Pd3PtNi8 (C2/m) by MACE-MPA-0 (machine-learned potential) -> lowest zone-center optical phonon frequency (negative if imaginary) 75.74 cm^-1